Simulation summary

formula & symmetry & case & functional & remark & direction-averaged lattice contribution to the thermal conductivity at 300 K [W/m-K] & phonon thermal conductivity perpendicular to the c-axis at 300 K [W/m-K] & average lattice thermal conductivity of the isotopically pure crystal at 300 K [W/m-K] \\
\hline
BeCdSSe & P3m1 & biaxially strained by -2.4% in the (0001) plane & PBEsol & doubtful & 4.007 & 4.524 & 4.048 \\